A Co-for-Al substitution in alpha-aluminium oxide (charge -2, spin 1, about C3 symmetry, nucleus: O with 3 Al at 1.77 to 1.87 Å and 1 Co at 2.04 Å, 2.04 Å from the atom with the most spin, mean of 3 alike) was studied in PBEsol on HSE06 geometries, where its isotropic part of the ¹⁷O hyperfine tensor equals -14.3 MHz, its A_dip(¹⁷O) (A∥ = A_iso + 2A_dip) equals -3.02 MHz, its eQV_zz/h at the ¹⁷O nucleus equals 2.00 MHz and its atomic spin population (Voronoi partitioning) equals 0.023 electrons. Within DD-PBE0, the F_O defect in a-Ga-Zn-O (Ga/Zn = 5/1) (O site, first coordination shell in the undefected structure: 2 Ga (1.84, 1.86 Å) + 1 Zn (2.03 Å)) (remark: a learned potential made the glass; not checked against measurements; one site in one model; one of its charges may have a lower form; the ion has left its site, so it's more like an interstitial near a neutral vacancy; it settled at another place or with other bonds) is found to have a (−/+) defect level below the bottom of the conduction band of 0.59 eV. Within r²SCAN ΔSCF, a Ga atom (with a share of the trapped electrons; neighbours O at 1.91, 1.91 and 1.98 Å; nearest metal In at 2.68 Å; 2.96 Å from the defect) at interstitial H (charge -1; as a hydroxyl; nearest metals Ga at 2.4 Å, Zn at 2.4 Å, In at 2.7 Å, Ga at 3.0 Å and Ga at 3.0 Å) in amorphous InGaZnO_x (In/Ga/Zn molar ratio 1/3/2) (remark: not checked against measurements; a learned potential made the glass; metals trap two of the electrons, and in HSE06 such forms are almost never as stable as charge +1; without the cell's charged background, about 0.2 eV higher per unit of positive charge) is found to have a Ga 2p core-level shift (CLS) from the mean Ga binding energy in the pristine film of -0.71 eV. amorphous indium zinc oxide (In:Zn = 1:5 in atomic ratio) with interstitial oxygen (site stable as a peroxide at charge 0, O coordinated by In (2.16 Å) and In (2.21 Å), its partner O by Zn (1.97 Å) and Zn (2.00 Å), with EF at the CBM and the chemical potential taken from ½O2) was studied in HSE06 (remark: a learned potential made the glass; not checked against measurements, and a related check on crystals missed; a single hole may be bound too weakly; one site in one model; includes a lasting rearrangement of the glass; a lower form of another sort isn't counted), where its energy required to form the defect in charge state -1 equals 0.06 eV. a free-standing (110) film of 6 cation layers cut from rutile (P42/mnm) TiO2 (2×1 cell, bare, doped with 2 Sc for Ti and 1 O vacancy per 38 Å² cell, dopants in the second cation layer) was studied in one-shot HSE06 on r²SCAN+rVV10 orbitals and geometries (remark: not checked against measurements; the k-mesh can miss a band edge), where its ionisation energy at the face closer to the dopants equals 7.77 eV and its IP (far surface) equals 8.27 eV. Within RPBE//r²SCAN+rVV10, the reaction B-O-H* + InMe3 → B-O-InMe2* + CH4 (next cycle's ligand exchange; following O-H* + BCl3 → O-BCl2* + HCl and then O-BCl2* + H2O → O-BCl(OH)* + HCl and then O-BCl(OH)* + H2O → O-B(OH)2* + HCl; the grafted B is bonded to one O of the surface) on SiO2(101) (α-cristobalite, 4.9 single silanols/nm²) (calculated in a cell of 1.63 square nanometers) (remark: r2SCAN+rVV10 missed its lab check on barriers; other bonds change too) is found to have a reverse barrier from the adsorbed products of 1.60 eV. Within PBEsol, the band of the antisymmetric Ge-H stretch of GeH3 bonded to Si (one mode per cell) at the reacting site after the step Ge2H6(g) → GeH3* + GeH3* (at two bonded surface atoms (bare Si and bare Ge)) on otherwise H-saturated Si(110) surface (cell covering 1.3 square nanometres) (remark: not checked against measurements; the product may have lower forms) is found to have an infrared intensity I⊥ (per cell, field perpendicular to the surface plane) of 4.0 km/mol. Within HSE06, a C–Zr defect pair (C(N)–Zr(Al)) in wurtzite aluminium nitride (charge -1, spin 1/2, about Cs symmetry, nucleus: N with 3 Al at 1.84 to 1.88 Å and 1 Zr at 2.09 Å, 2.09 Å from the atom with the most spin, mean of 2 alike) (remark: rough, as it's sensitive to the k-mesh) is found to have an a_iso(¹⁴N) of 1.57 MHz and a ¹⁴N anisotropic hyperfine constant b (A∥ = a + 2b) of 1.30 MHz. Within HSE06 ΔSCF on r²SCAN+rVV10 geometries, a C atom (in a molecule with no bond to the surface; bonded to 2 H and 2 C; one of 2 alike) of intact adsorbed Ru(EtCp)2 on hydroxylated m-HfO2(-111) with terminal and bridging OH coverages of 2.3 and 2.3 nm⁻² (at a coverage of 0.76/nm²) (remark: not checked against measurements) is found to have a core-level C 1s binding-energy shift (relative to C bonded to 2 H and 2 C in gaseous Ru(EtCp)2) of -0.24 eV. An O atom (bonded to 1 In, 1 Ga and 2 Zn at 1.96 to 2.17 Å) in amorphous InGaZnO_x (In/Ga/Zn molar ratio 1/4/1) (non-defective cell, melt-quench realization 7) was studied in r²SCAN with semicore states (remark: such values missed their lab check; a learned potential made the glass), where its oxygen-17 quadrupolar coupling C_Q equals 2.23 MHz. Within harmonic transition-state theory on r²SCAN+rVV10//rev-vdW-DF2, the reaction ZrI4* + Al* → ZrI3* + AlI* on Al-terminated D023-ZrAl3(110) (remark: the same calculation in rev-vdW-DF2 missed its lab check on barriers; the saddle is only one stage's, and another may be higher; DFT didn't follow the whole path) is found to have a log10 of the forward rate constant in site⁻¹ s⁻¹ at 200 °C and unit coverages of 5.2, a log10 of the forward rate constant in site⁻¹ s⁻¹ at 300 °C and unit coverages of 6.6, a log10 of the forward rate constant in site⁻¹ s⁻¹ at 400 °C and unit coverages of 7.5 and a 300 °C reverse rate constant per site at unit coverages, log10(k/s⁻¹) of 10.3. Within r²SCAN+rVV10//rev-vdW-DF2, the reaction Hf(CH3O)(MeCp)2(CH3)* → Hf(MeCp)2(CH3)* + CH3O* on Si-terminated HfSi(210) (axes b < c < a) (remark: the same calculation in rev-vdW-DF2 missed its lab check; DFT didn't follow the whole path) is found to have an activation energy from the adsorbed reactant of 0.38 eV and an apparent activation barrier, referenced to the gas-phase reactant of -1.70 eV. the gas-phase abstraction Ru(cymene)(tmm) + CH3 → Ru(cyclo[C(CH(CH2)(CH3))CHCHC(CH3)CHCH])(tmm) + CH4 (cymene: p-cymene, tmm: trimethylenemethane) was studied in PBE0-D3(BJ)//ωB97X-D3(BJ) (remark: the same calculation in ωB97M-V missed its lab check on transition metals' reaction enthalpies), where its ΔH_rxn at 298 K equals -17.9 kJ/mol. Within LC-ωPBE-D3(BJ)/SMD//B3LYP-D4 with no outer waters and a literature proton hydration energy, the acid ionization of [Pb(SO4)(H2O)3] to [Pb(SO4)(OH)(H2O)]⁻ and H⁺ with loss of H2O in aqueous solution (ligand, in any protonation state: sulfate) (remark: the same calculation in ωB97M-V/SMD missed its lab check; the method's mean absolute error on like measurements is 4.1 log units) is found to have a −log Ka at 25 °C of 9.4. Within HSE06-D3(BJ)//r²SCAN+rVV10, the ligand transfer F* + TiCl4 → Cl* + TiFCl3, which hands Cl to a top Al atom (originally bonded to 5 F; already with 1 Cl in place of as many F) on α-AlF3(01-12), five-coordinated site (simulation cell with a 1.92 nm² cross-section parallel to the surface) (remark: r2SCAN+rVV10 missed its lab check on barriers; a higher saddle may lie on the way; no saddle was found; other bonds change too; the barrier may be largely the molecule's release from another site; the ligand ends on another atom) is found to have an effective activation energy Ea,eff (largest uphill climb from any state to a later one, desorption included) of 1.63 eV. Ti(N(CH3)2)2Cl2 adsorbed on Al-terminated Al3Ti(110) precovered with 17.1 H per nm² (1.4 nm² of surface per periodic cell) was studied in rev-vdW-DF2 (remark: the layer rearranges into a higher form than its reference, and a lower one may exist; the search may have missed a lower arrangement of the layer), where its Bader charge on the adsorbate (net) equals -0.82 e, its adsorption-induced work function change equals -0.47 eV and its highest harmonic vibrational frequency of the adsorbate equals 3032 cm^-1. Within r²SCAN on HSE06 geometries, La on Zr's site next to Ti on Hf's site in HfZrO4 in Pc (polar orthorhombic phase, Hf and Zr in alternate (001) planes, charge 0, spin 1/2, about C1 symmetry, nucleus: O with 2 Zr at 2.05 to 2.18 Å and 1 Hf at 2.11 Å, 2.62 Å from the atom with the most spin) (remark: a lower, rearranged state exists; the sign means little, as η is near 1) is found to have an eQV_zz/h at the ¹⁷O nucleus of 0.75 MHz. gaseous MgH2 (name: magnesium dihydride) was studied in binary-encounter-Bethe (BEB) theory on G0W0 levels//ωB97X-D3(BJ) (remark: not checked against measurements), where its electron-impact total ionization cross section (TICS) at 70 eV equals 4.17 Å², its electron-impact total ionization cross section (TICS) at 100 eV equals 3.68 Å², its electron-impact total ionization cross section (TICS) at 200 eV equals 2.54 Å², its electron-impact total ionization cross section (TICS) at 500 eV equals 1.34 Å² and its electron-impact total ionization cross section (TICS) at 1000 eV equals 0.778 Å². Within r²SCAN ΔSCF, Te on As's site next to a vacancy of Ga in CuAu-I ordered InGaAs2 in P-4m2 (In and Ga in alternate (001) planes (the real alloy is mostly random), charge -2, atom: As with 1 Ga at 2.43 Å and 2 In at 2.60 Å, 2.2 Å from the defect) (remark: such values missed their lab check; one k-point can split like atoms by about 0.3 eV) is found to have an EB(As 3d) − EB(As 3d, perfect crystal) of -0.99 eV, an initial-state As 3d binding-energy shift with respect to the pristine crystal of -0.94 eV and a final-state term of the As 3d CLS (referenced to the defect-free bulk) of -0.05 eV. A Ga atom (bonded to 5 O; 2.54 Å from the defect) at an O vacancy with one H 2.8 Å away (charge -1; as H on metal; the missing O was bonded to 2 In and 2 Ga; the metals nearest to the vacant site are In at 1.8 Å, Ga at 1.9 Å, In at 2.2 Å, Ga at 2.5 Å and Ga at 3.6 Å) in amorphous In-Ga-O with In:Ga = 2:1 was studied in HSE06 on r²SCAN geometries (remark: such values missed their lab check; a learned potential made the glass; metals trap two of the electrons, and in HSE06 such forms are almost never as stable as charge +1; includes a lasting rearrangement of the glass), where its ⁷¹Ga quadrupole coupling C_Q (eQV_zz/h) equals 20.7 MHz. Within ωB97M-V/SMD//B3LYP-D4, the third transition state in the aqueous cleavage of the Ga-O bond of GaCl2(H2O)-OGa(OH)2(H2O) (a cluster model of Ga2O3) by HF2⁻ (3 further explicit waters, etchant at 1 mol/L, a path on which the metal first binds the new group; at this point: Ga-O breaks) is found to have a Wiberg bond index of the Ga–O bond to the leaving group of 0.12, an IAO atomic charge at the Ga centre of 1.07 e and a leaving-oxygen IAO charge of -0.84 e. Within ωB97X-D3(BJ), the gas-phase protolysis Pt(CH3)3Cp + N2H4 → Pt(NH2NH)(CH3)2Cp + CH4 is found to have a length of the newly formed Pt–N bond in the first product of 2.01 Å, a Mayer bond order between the newly bonded Pt and N atoms in the first product of 0.91, a Hirshfeld charge of Pt in the first product of 0.51 e, a newly formed H–C bond distance in product 2 of 1.10 Å and a MBO(H–C) for the new bond in the second product of 1.00. Within rev-vdW-DF2, the reaction Mo((CH3)3CN)2(N(CH3)2)2(g) + Si2H6(g) → MoSi2(s) + 2 (CH3)3CNH2(g) + 2 CH3NCH2(g) + 2 H2(g) (remark: this method missed its lab check, putting depositions too far uphill) is found to have a reaction energy without zero-point or thermal corrections of -1.03 eV, a free energy change of the reaction at 200 °C, 1 bar of each gas of -3.52 eV, a free energy change of the reaction at 300 °C, 1 bar of each gas of -4.02 eV and a free energy change of the reaction at 400 °C, 1 bar of each gas of -4.53 eV. An O atom (in C9H17N2O3Zr; bonded to H and O; accepting an H bond from O, donating an H bond to O) of the adsorbed product of the step O-Zr(C5H5)(NMe2)2* + O3 → O-Zr(C5H5)(NMe2)(NMeCH2-OOOH)* (earlier: ZrCp(NMe2)3 binds at O-H and loses NMe2 as HNMe2) on monoclinic ZrO2(-111) hydroxylated to 4.5 bridged OH groups/nm² (at a coverage of 0.75/nm²) was studied in r²SCAN ΔSCF on r²SCAN+rVV10 geometries (remark: not checked against measurements; the product may have lower forms; less sure, as electrons probably drifted into a level that the hole pulls down), where its ΔBE(O 1s) vs. O bonded to O in O3(g) equals -3.36 eV and its final-state contribution to the O 1s core-level shift relative to O bonded to O in gas-phase O3 equals -2.22 eV.